We ran r2SCAN, from the optical spectrum on SmPd2Ge (Pnma) and found that its free-carrier plasma frequency ω$_{p}$ is 2.29 eV.